Formula, Symmetry, Theory, Energy of formation [eV per atom]
Sb4SeTe5, #12, DFT-r2SCAN, -0.1